Task: estimate the r2SCAN+rVV10 result for C4H6CdClN3O3S (P-1).
Answer: electron effective mass in a direction tilted 17 degrees from the perpendicular to the ab plane 1.7 m₀, electron mass 22° off the a-axis 3.9 m₀ and electron effective mass me* (18° off the b-axis) 9.4 m₀

Q: What does r2SCAN meta-GGA give for BaAg(SeO4)2 (P-1)?
A: The electron mass 9° off the a-axis is 7.0 m₀.

Task: estimate the r2SCAN+U result for V4O3F9 (P1).
Answer: electron effective mass me* at 6° to [1−10] 24 m₀

Q: What does r2SCAN+rVV10 give for C13H9CdNO4 (C2/c)?
A: The electron mass 19° off the a-axis is 10 m₀, the b-axis electron effective mass is 12 m₀ and the electron effective mass in a direction tilted 19 degrees from the perpendicular to the ab plane is 23 m₀.

Task: estimate the r2SCAN+rVV10 result for RbSbSeS (P-1).
Answer: electron mass 9° off the a-axis 0.21 m₀, electron effective mass me* (15° off the b-axis) 1.3 m₀ and electron effective mass in a direction tilted 16 degrees from the perpendicular to the ab plane 4.0 m₀

Task: estimate the r2SCAN+rVV10 result for C12H14Cl2N2Sn (P2_1/c).
Answer: b-axis electron effective mass 3.9 m₀, electron effective mass along c 4.2 m₀ and electron effective mass m* parallel to the reciprocal axis a* 33 m₀

Task: estimate the r2SCAN meta-GGA result for CuMg2Nb2O8 (C2/c).
Answer: electron effective mass along c 2.1 m₀, b-axis electron effective mass 4.1 m₀ and me* along a 26 m₀

Q: What does r2SCAN meta-GGA give for matlockite-type strontium fluorobromide (P4/nmm)?
A: The me* in the ab plane is 0.43 m₀ and the electron effective mass along c is 0.94 m₀.

Q: What does r2SCAN meta-GGA give for CaAlH5 (calcium aluminum pentahydride) (P2_1/c)?
A: The electron eff. mass (20° off the (100) normal) is 0.72 m₀, the b-axis electron effective mass is 0.76 m₀ and the me* (20° from [001]) is 0.92 m₀.

Q: What does r2SCAN+U+rVV10 give for Co2MnO6 (P-1)?
A: The electron mass 5° off the a-axis is 3.7 m₀, the electron effective mass in a direction tilted 5 degrees from the perpendicular to the ab plane is 5.7 m₀ and the electron effective mass me* (4° off the b-axis) is 19 m₀.

Q: What does r2SCAN+U give for MnAsO4 (Pnc2)?
A: The electron effective mass along c is 2.0 m₀ and the b-axis electron effective mass is 3.6 m₀.

Task: estimate the r2SCAN+rVV10 result for Pb(XeF2)3(AsF6)2 (C2/m).
Answer: me* along a 0.82 m₀, b-axis electron effective mass 1.3 m₀ and out-of-plane (⊥ ab) electron effective mass m* 9.2 m₀

Q: What does r2SCAN meta-GGA give for CaGaO2Br (C2/m)?
A: The electron mass 4° off the a-axis is 0.35 m₀, the b-axis electron effective mass is 0.39 m₀ and the electron effective mass in a direction tilted 4 degrees from the perpendicular to the ab plane is 0.44 m₀.

Task: estimate the r2SCAN+rVV10 result for La3ScSe6 (Pnnm).
Answer: electron effective mass along c 0.36 m₀, b-axis electron effective mass 0.59 m₀ and me* along a 0.69 m₀

Task: estimate the r2SCAN meta-GGA result for NaBeCrSe3 (Cmcm).
Answer: electron effective mass along c 0.43 m₀ and me* along a 3.2 m₀

Task: estimate the r2SCAN meta-GGA result for NaAcP2S6 (P-1).
Answer: electron effective mass me* at 14° to [01−1] 0.70 m₀, electron effective mass me* at 20° to [1−10] 1.4 m₀ and electron effective mass me* at 15° to [111] 1.6 m₀

Task: estimate the r2SCAN+rVV10 result for Rb3Dy3US8 (R-3m).
Answer: me* in the ab plane 3.2 m₀

Task: estimate the r2SCAN meta-GGA result for Ag2RuF6 (C2/m).
Answer: electron effective mass in a direction tilted 14 degrees from the perpendicular to the ab plane 26 m₀ and b-axis electron effective mass 29 m₀

Q: What does r2SCAN meta-GGA give for Na2RhF5 (Cmcm)?
A: The me* along a is 0.27 m₀ and the electron effective mass along c is 21 m₀.

Q: What does r2SCAN meta-GGA give for K5InO4 (Pmmn)?
A: The me* along a is 0.42 m₀, the b-axis electron effective mass is 0.44 m₀ and the electron effective mass along c is 0.48 m₀.

Task: estimate the r2SCAN meta-GGA result for GdSb2O4Cl (P4/mmm).
Answer: me* in the ab plane 0.27 m₀ and electron effective mass along c 0.40 m₀

Task: estimate the r2SCAN meta-GGA result for Li4YOsO6 (C2).
Answer: electron mass 2° off the a-axis 3.4 m₀, b-axis electron effective mass 27 m₀ and electron effective mass in a direction tilted 2 degrees from the perpendicular to the ab plane 37 m₀

Q: What does r2SCAN meta-GGA give for Zn3SnS2F6 (P-3m1)?
A: The me* in the ab plane is 0.48 m₀ and the electron effective mass along c is 0.54 m₀.

Q: What does r2SCAN meta-GGA give for Sr2InZrS5 (Cmc21)?
A: The me* along a is 0.51 m₀, the electron effective mass along c is 0.58 m₀ and the b-axis electron effective mass is 0.70 m₀.

Task: estimate the r2SCAN meta-GGA result for BaO2 (P21/c).
Answer: electron effective mass along c 2.8 m₀, b-axis electron effective mass 3.5 m₀ and electron effective mass m* parallel to the reciprocal axis a* 17 m₀

Q: What does r2SCAN+rVV10 give for TlUO3Cl (P2_1/m)?
A: The b-axis electron effective mass is 7.9 m₀.

Task: estimate the r2SCAN+U result for Mn5Si2O10 (P2_1/c).
Answer: me* (8° from [001]) 8.1 m₀, b-axis electron effective mass 9.3 m₀ and electron eff. mass (8° off the (100) normal) 17 m₀

Task: estimate the r2SCAN+rVV10 result for K2Y2TeS6 (C2/m).
Answer: b-axis electron effective mass 0.98 m₀, electron effective mass m* parallel to the reciprocal axis a* 2.7 m₀ and electron effective mass along c 6.3 m₀

Q: What does r2SCAN meta-GGA give for Li3FeN2 (lithium iron nitride) (Ibam)?
A: The me* along a is 2.6 m₀, the b-axis electron effective mass is 5.3 m₀ and the electron effective mass along c is 17 m₀.

Task: estimate the r2SCAN+rVV10 result for Cs2BeHfS4 (Fddd).
Answer: me* along a 0.71 m₀, b-axis electron effective mass 0.75 m₀ and electron effective mass along c 1.7 m₀

Task: estimate the r2SCAN+U result for Ni2(OH)3Cl (R-3m).
Answer: me* in the ab plane 4.6 m₀ and electron effective mass along c 5.2 m₀

Q: What does r2SCAN+rVV10 give for Ca2ErPaSb4 (P2/m)?
A: The electron effective mass me* at 3° to [101] is 0.33 m₀, the b-axis electron effective mass is 0.35 m₀ and the electron effective mass me* at 4° to [10−1] is 1.8 m₀.